* ReSeTe (space group P-1): mTASK electron effective mass 2.12 mₑ